First-principles data

With MS2, we obtain for Sc2AlN3 (space group Immm, orthorhombic) (-1.5% uniaxial strain along [001], other dimensions held) a theoretical band gap of 0.83 eV.
Calculations on Pt3Cd2 (space group C2/m, monoclinic) with WC yield a DOS within ~0.4 eV of EF of 0.561 states/eV per atom.
Calculations on NiAgAl4 (space group P4/mmm, tetragonal) with PBEsol yield a DOS within ~0.2 eV of EF of 0.361 states/eV per atom.
Calculations on CsSnSbBr6 (space group P312, trigonal) with r²SCAN yield an a-axis length of 7.498 Å, a c lattice constant of 8.083 Å, a mass per unit volume of 3.598 g cm⁻³ and a mean nearest-neighbor separation of 2.936 Å.
Calculations on CsYHgF6 (space group P312, trigonal) (-1% uniaxial strain along [0001]) with r²SCAN yield an a-axis length of 6.155 Å, a c lattice constant of 6.119 Å, a mass per unit volume of 4.437 g cm⁻³, a mean nearest-neighbor separation of 2.291 Å, a minimum first-shell coordination distance d_min of Hg of 2.317 Å and a distance from Hg to its farthest first-shell neighbor of 2.317 Å.
Calculations on HgNO2 (space group P21/c) (at 1.5 GPa) with r2SCAN+D3(BJ) yield a theoretical smallest direct gap of 2.288 eV.
With HISS, we obtain for Sn2PtS6 (space group P-3m1, trigonal) a theoretical smallest direct gap of 2.730 eV.
With PBEsol, we obtain for Ag2BrCl (space group Cmmm, orthorhombic) (on the lattice of Na2BrCl) (remark: without LO-TO splitting) a top zone-centre optical mode of 153 1/cm.